Simulation summary

SrNiOS (space group P4/nmm, #129) was studied in r2SCAN, where its u_rms of S along c at 298 K equals 0.094 Å and its rms displacement of S perpendicular to c at 298 K equals 0.095 Å.
sodalite-type Ca4Al6WO16 (space group I-43m, #217) was studied in r2SCAN (remark: has imaginary modes), where its largest imaginary phonon frequency equals -71 cm⁻¹ and its ω_max equals 995 cm⁻¹.
Within r2SCAN+rVV10 and r2SCAN, Zn3InAlSe6 (space group R3, #146) is found to have a highest thickness-shear piezoelectric coupling K² of 1.0 %, a maximum effective transverse piezoelectric coefficient e_31,f of 0.17 C m⁻² and a largest energy harvesting figure of merit e_31,f²/ε of 0.37 GPa.
Within r2SCAN, Heusler Ni2ZrGa (remark: without LO-TO splitting) is found to have a highest-frequency Γ mode without LO–TO splitting of 226 cm⁻¹.